Simulation summary

Q: What does LAK on r²SCAN geometries give for an O atom (bonded to 1 In and 2 Ga at 1.83 to 2.15 Å) (the lower in coupling of 2 such) in amorphous In-Ga-O with In:Ga = 2:1 (defect-free, quenched sample 7) (remark: such values missed their lab check; a learned potential made the glass)?
A: The ¹⁷O quadrupole coupling constant (C_Q) is -3.45 MHz.

Task: estimate the HSE06 on r²SCAN geometries result for a metal with a share of the trapped electrons at interstitial H (charge -1; with two electrons trapped on metals) in amorphous Ga-Zn-O with Ga:Zn = 1:1 (remark: such values missed their lab check; a learned potential made the glass; some sites may ionize in a larger cell; most sites include a lasting rearrangement of the glass).
Answer: site-averaged magnitude of the ⁷¹Ga NMR quadrupolar coupling C_Q (38 such Ga sites) 27.3 MHz, minimum magnitude of C_Q(⁷¹Ga) over 38 such Ga sites 10.6 MHz, largest magnitude of the ⁷¹Ga quadrupole coupling constant C_Q over 38 sites where the metal is Ga 43.9 MHz and 1σ spread in the absolute ⁷¹Ga quadrupole coupling constant C_Q across 38 sites where the atom is Ga 7.2 MHz

Q: What does DFT (r2SCAN) give for an In atom (neighbours O at 2.11, 2.18, 2.20, 2.21, 2.25 and 2.64 Å; nearest metal Zn at 3.24 Å; 3.97 Å from the defect) at an O vacancy with one H 2.3 Å away (charge 0; as H on metal; the missing O was bonded to 4 In; the metals nearest to the vacant site are In at 1.9 Å, In at 2.3 Å, In at 2.6 Å, In at 2.8 Å and In at 3.5 Å) in a-InGaZnO (In:Ga:Zn = 2:1:1) (remark: a learned potential made the glass; this form is never the stable one in HSE06)?
A: The spin-up minus spin-down s-electron count in the atomic PAW sphere is 0.002 electrons, the p-projected spin density integrated over the atomic PAW sphere is 0.001 electrons and the spin-up minus spin-down d occupation in the atom's PAW sphere is 0.000 electrons.

Task: estimate the r²SCAN+rVV10 result for a gain peak (mostly the antisymmetric N-H stretch of hydrogen-bonded NH2 bonded to Si) in the infrared difference spectrum (after less before, reacting groups only, field normal to the surface, 20 cm-1 line width) of the step N-H* + HfCl4 → N-HfCl3* + HCl on amorphous Si3N4 with surface NH2 (4.3 nm⁻²) and NH (4.3 nm⁻²) (1.2 nm² cell) (remark: not checked against measurements; one small patch, and a learned potential made the glass; the product may have lower forms).
Answer: per-cell gain in infrared absorption intensity, given as that of one equally tall line 6.5 km/mol

Task: estimate the r²SCAN molecular dynamics result for the recoil ejection of Cl from the surface of H-terminated Si(111) (one H per surface Si) after addition of 2.6 HCl per nm² (kick along the outward normal to the Cl atom, which has 1 Cl-Si bond to the surface and is outermost, 1.15 nm² cell at 0 K, one trajectory after a recoil of 3.997 eV, the departing fragment being the kicked atoms with any ligands that hung on them, less any that have broken away).
Answer: inward force on the departing fragment at 12.9 fs 1.74 eV/Å, inward force on the departing fragment at 23.67 fs 2.24 eV/Å, inward force on the departing fragment at 39.07 fs 2.47 eV/Å, inward force on the departing fragment at 65.47 fs 0.51 eV/Å, inward force on the departing fragment at 98.47 fs 1.59 eV/Å and inward force on the departing fragment at 212.87 fs -1.47 eV/Å

Q: What does RPBE//r²SCAN+rVV10 give for the removal of one surface atom as CO2(g) on H-terminated 4H-SiC(000-1) (one H per top C atom) after adsorption of 12.2 O per nm² (0.98 nm² cell) (remark: not checked against measurements; a rebuilt layer, which a real surface needn't reach; an upper bound; on the hexagonally stacked one of this polytype's two terraces)?
A: The minimum removal energy over the sites sampled, any ligands coming from the surface is 7.11 eV.

Q: What does DFT (PBEsol) give for Ti substituting for Mo at the coincidence interface of tetragonal MoSi2(110) with N-terminated TiN(111) (one solute atom per 0.71 nm², matched at 4:9 surface cells, rotated by 0.1°, TiN strained by 0.9% and 0.6%) (remark: not checked against measurements; an idealized interface, with no sites tried inside the TiN; the solute relaxes over 1 Å off that site)?
A: The E_seg at the most stable segregation site, relative to a substitutional site in bulk MoSi2 (negative if bound) is -2.31 eV.

Q: What does transition-state theory with Eckart tunneling on ωB97M-V//ωB97X-D3(BJ) give for the gas-phase reaction Si(CH3)(OCH3)3 + CH3OH → Si(OCH3)4 + CH4 (remark: this method missed its lab check on rates)?
A: The base-10 logarithm of the high-pressure-limit probability of reaction per collision at 100 °C is -28.7, the base-10 logarithm of the high-pressure-limit probability of reaction per collision at 200 °C is -24.1, the base-10 logarithm of the high-pressure-limit probability of reaction per collision at 300 °C is -21.0 and the base-10 logarithm of the high-pressure-limit probability of reaction per collision at 400 °C is -18.8.

Q: What does RPBE give for O segregated at the Σ5 (210)[001] symmetric tilt grain boundary in fcc Ag (one solute atom per 0.75 nm²) (remark: only its sign in r2SCAN was checked against measurements)?
A: The ΔW_sep per solute atom (Rice-Wang), as-cleaved solute site, negative for embrittlement is -0.36 eV.

Task: estimate the r²SCAN+rVV10 result for the reaction GeH4(g) + NH2* → NH(GeH3)* + H2(g) (exchange with a surface group; the molecule's Ge atom gives one of its own H atoms to the leaving group, and takes the surface's) at a surface Al atom on otherwise clean AlN(10-10) surface (a neighbouring N bears H, 1.23 nm² cell) (remark: the reference surface relaxed to a lower form; the surface rearranged as it relaxed).
Answer: ΔZPE of the activation barrier (from an intermediate) -0.21 eV, difference in zero-point energy between the transition state and the separated reactants -0.15 eV, ZPE contribution to the adsorption energy of the precursor state before reaction 0.04 eV and zero-point energy correction to the reaction energy from the separated reactants to the separated products -0.20 eV

Task: estimate the LAK on r²SCAN geometries result for In-doped wurtzite CdS (P6₃mc) with 6.25% of the Cd sites replaced by In (1.2×10²¹ cm⁻³) (periodic array of neutral dopants, at the undoped r2SCAN+rVV10 lattice, no spin-orbit coupling) (remark: not checked against measurements; the mass is rough, as the band is strongly mixed).
Answer: doped-to-undoped band velocity ratio at the Fermi surface, corrected for supercell band folding 0.94

Task: estimate the PBEsol ΔSCF on HSE06 geometries result for a Si atom (bonded to 2 O at 1.61 to 1.62 Å, 1 Cl at 2.04 Å and 1 Si at 2.36 Å; bonded to the added Cl; 0.8 Å into the Si from the interface) at a regular Si-Si bond with added Cl (charge 0; spin moment 1 μB; 1.0 Å into the Si from the interface) in a stack of model 2 of the SiO2/Si(001) interface (remark: atoms' shifts narrowly missed their lab check; one small model of the interface; the named bond stays whole, and another breaks; the frozen core made Si's shifts 12% too large in test molecules).
Answer: Si 2p initial-state shift with respect to the average binding energy in the interior of the silicon without the defect 1.19 eV and total minus initial-state Si 2p binding energy shift, both relative to the interior average of the defect-free Si 1.00 eV

Task: estimate the r²SCAN + Landauer transport result for Cl at the Al site of the Σ3 (112) symmetric tilt grain boundary about [1-10] in L1₂ Al3Sc (1.22 solute atoms per nm²) (remark: this method missed its lab check on pure metals' clean boundaries; may not be converged).
Answer: solute contribution to the specific grain boundary resistance 0.18 fΩ m², areal resistance 1.96 fΩ m², average probability of electron reflection 52.4 % and Landauer conductance per unit area 0.2675 ×10¹⁵ S/m²

Q: What does r²SCAN+rVV10 give for antipolar o-ZrO2 (Pbca) with 6.25% of cation sites occupied by Ge and 6.25% by Ti (stress-free, one quasi-random Zr28Ge2Ti2O64 cell) (remark: not checked against measurements; the polar phase is strongly distorted)?
A: The ΔE relative to the polar Pca2_1 phase is 26.0 meV per formula unit.

Task: estimate the r²SCAN+rVV10 result for the etch step (*Si)GeCl3 + *Ge-Cl → *Si + *Ge + GeCl4(g) (GeCl4 leaving, with a neighbour's Cl; once the site has reacted with 2 Cl2) on Si0.5Ge0.5(100)-2×1 with one Cl saturating the dangling bond of each dimer atom (at the Ge that starts bonded to Cl at 2.18, Cl at 2.18, Cl at 2.19, Cl at 2.78 and Si at 2.53 Å, whose 2.53 Å bond breaks, 1.22 nm² cell) (remark: includes the strain of a crowded layer; may include the relief of strain in an etched pit; one random arrangement of the alloy).
Answer: change in outward dipole moment per cell after the reaction step and removal of any gaseous product, relative to the surface before the step 0.22 e Å

Q: What does hybrid DFT (HSE06) give for a defect pair of hydrogen in an interstitial position and hydrogen in an interstitial position in α-quartz GeO2 [P3121] (charge +1, spin 1/2, about C1 symmetry) (remark: this charge is never the stable one)?
A: The combined contribution of all germanium atoms to the net spin magnetisation is 0.50 electrons, the combined contribution of all hydrogen atoms to the net spin magnetisation is 0.02 electrons and the combined contribution of all oxygen atoms to the net spin magnetisation is 0.48 electrons.

Q: What does DFT (r2SCAN) give for zinc diffusion by exchange with a vacancy in hexagonal MoC [P-6m2] (on Mo's site, paired with a vacancy of Mo) (remark: this method missed its lab check)?
A: The diffusion activation energy at constant vacancy concentration is 2.11 eV.

Task: estimate the r²SCAN on HSE06 geometries result for a defect pair of the oxygen self-interstitial and a silicon-for-zirconium substitution in monoclinic ZrO2 [P21/c] (charge +1, spin 1/2, about C1 symmetry, nucleus: O with 1 O at 1.32 Å, 1 Si at 1.85 Å and 1 Zr at 2.71 Å, part of the defect and with the most spin) (remark: in a test radical the isotropic part was over 25% off the all-electron value).
Answer: ¹⁷O Fermi contact term -69.3 MHz and ¹⁷O dipolar hyperfine coupling T (A∥ = a_iso + 2T) -89.4 MHz

Task: estimate the PBE0-D3(BJ) on r²SCAN+rVV10 geometries result for the reaction Sr-O + HF → Sr-F + H-O of one molecule with one Sr-O bond in SrTiO3 with an amorphous structure (at one 2.59 Å bond picked as typical, with the attacked Sr bonded to 7 O, and the leaving O to 1 Ti and 3 Sr at angles of 106°, 110° and 118° to the bond) (remark: a learned potential made the glass).
Answer: calculated supercell bandgap at the Γ point prior to insertion of the molecule 5.50 eV

Task: estimate the rev-vdW-DF2 result for Ru(acac)3 adsorbed on Ru(0001) precovered with 5.7 NH per nm² (1.59 nm² cell, acac: acetylacetonate).
Answer: q_ads (Bader) -1.30 e and work-function difference between the surface with and without the adsorbate -0.33 eV

Task: estimate the DFT (r2SCAN) result for an O atom (neighbours Ga at 1.94 Å (which has 4 O), Zn at 1.97 Å (4 O), Zn at 2.06 Å (4 O), Zn at 2.13 Å (4 O); 2.93 Å from the defect) at an O vacancy holding one H (charge +1; as H on metal; the missing O was bonded to 1 Ga and 2 Zn; nearest metals Ga at 1.8 Å, Zn at 2.1 Å, Zn at 2.8 Å, Zn at 3.2 Å and Zn at 3.3 Å) in a-InGaZnO (In:Ga:Zn = 1:1:4) (remark: not checked against measurements; a learned potential made the glass; without the cell's charged background, about 0.2 eV higher per unit of positive charge; with the core hole its sign may differ).
Answer: initial-state contribution to the O 1s binding energy shift from the average over O atoms in the defect-free film 0.54 eV and ΔEB(O 1s, initial state) with respect to the same site in the defect-free cell 0.41 eV

Q: What does r²SCAN-D4/SMD//B3LYP-D4 give for the aqueous cleavage of the Si-H bond of Si-H on the dimer of a nine-atom cage cut from Si(100) and capped with H (a cluster model of silicon) by HF with H3O⁺ (3 further explicit waters, etchant at 1 mol/L, its parts already together, direct path with no adduct) (remark: this method missed its lab check; the change with temperature is unreliable)?
A: The log10 of the reaction rate per bond in 1/s from the Eyring equation at 80 °C with the preassociated etchant complex at 1 M is -7.0.

Q: What does HSE06 on r²SCAN+rVV10 geometries give for layered hexagonal Zn0.67Mg0.33O, held flat, with La substituted on 8.33% of cation sites and 4.17% of cation sites left vacant for charge compensation (stress-free, one quasi-random Zn26Mg16La4O48 cell) (remark: this method missed its lab check)?
A: The calculated Eg (counting any defect levels) is 3.08 eV.

Task: estimate the r²SCAN+rVV10 on rescaled r²SCAN geometries result for iodine in an interstitial position in tetragonal AlTiN2 [I41/amd] (most stable site, I taken from HI with release of H2) (remark: not checked against measurements; the small cell strains the interstitial, raising its energy).
Answer: E_sol (no ZPE) 14.50 eV and solution energy E_sol with r²SCAN ZPE 14.54 eV